Computed values

At the PET-MAD corrected by r2SCAN, by classical dynamics level, NaZn(CO3)(OH) (Pc) (remark: an upper limit) shows a base-10 logarithm of the sodium tracer diffusivity D* (or its upper bound) at 600 K and 2% vacancies on the Na sublattice, by MD using a DFT-corrected machine-learning potential of -7.31 cm²/s and a log σ_ion (or upper bound) for Na at T = 600 K and 2% Na-site vacancy concentration of -2.77 log₁₀ of S/cm. At the PET-MAD corrected by r2SCAN, by classical dynamics level, perovskite NaSbO3 (Pnma, No. 62) (remark: an upper limit) shows a base-10 logarithm of the sodium tracer diffusivity D* (or its upper bound) at 600 K and 2% vacancies on the Na sublattice, by MD using a DFT-corrected machine-learning potential of -8.02 cm²/s and a log σ_ion (or upper bound) for Na at T = 600 K and 2% Na-site vacancy concentration of -3.30 log₁₀ of S/cm. At the PET-OMat corrected by r2SCAN+rVV10, by classical dynamics level, Na3TbICl5 (P3c1, No. 158) (element: Na, temperature: 600, vacancies: 2) shows a base-10 logarithm of the sodium tracer diffusivity D* (or its upper bound) at 600 K and 2% vacancies on the Na sublattice, by MD using a DFT-corrected machine-learning potential of -5.21 cm²/s, a log σ_ion (or upper bound) for Na at T = 600 K and 2% Na-site vacancy concentration of -0.56 log₁₀ of S/cm and a Na diffusion activation energy E_a (2% of Na sites vacant, MD with a DFT-corrected MLIP) of 0.30 eV. At the PET-OMat corrected by r2SCAN+rVV10, by classical dynamics level, Na3TbCl6 (P-3c1, No. 165) (element: Na, temperature: 600, vacancies: 2) shows a base-10 logarithm of the sodium tracer diffusivity D* (or its upper bound) at 600 K and 2% vacancies on the Na sublattice, by MD using a DFT-corrected machine-learning potential of -5.73 cm²/s, a log σ_ion (or upper bound) for Na at T = 600 K and 2% Na-site vacancy concentration of -0.71 log₁₀ of S/cm and a Na diffusion activation energy E_a (2% of Na sites vacant, MD with a DFT-corrected MLIP) of 0.41 eV. According to PET-OMat corrected by r2SCAN+rVV10, by classical dynamics, Na3ErCl6 (Pca21) (element: Na, temperature: 600, vacancies: 2) has a base-10 logarithm of the sodium tracer diffusivity D* (or its upper bound) at 600 K and 2% vacancies on the Na sublattice, by MD using a DFT-corrected machine-learning potential of -5.61 cm²/s, a log σ_ion (or upper bound) for Na at T = 600 K and 2% Na-site vacancy concentration of -0.86 log₁₀ of S/cm and a Na diffusion activation energy E_a (2% of Na sites vacant, MD with a DFT-corrected MLIP) of 0.35 eV. At the PET-MAD corrected by r2SCAN, by classical dynamics level, Na4BaO3 (R-3, No. 148) (element: Na, temperature: 600, vacancies: 2) shows a base-10 logarithm of the sodium tracer diffusivity D* (or its upper bound) at 600 K and 2% vacancies on the Na sublattice, by MD using a DFT-corrected machine-learning potential of -6.03 cm²/s and a log σ_ion (or upper bound) for Na at T = 600 K and 2% Na-site vacancy concentration of -0.80 log₁₀ of S/cm. According to PET-MAD corrected by r2SCAN, by classical dynamics, tetragonal NaBH4 (P42/nmc, No. 137) (remark: an upper limit) has a base-10 logarithm of the sodium tracer diffusivity D* (or its upper bound) at 600 K and 2% vacancies on the Na sublattice, by MD using a DFT-corrected machine-learning potential of -6.32 cm²/s and a log σ_ion (or upper bound) for Na at T = 600 K and 2% Na-site vacancy concentration of -1.64 log₁₀ of S/cm.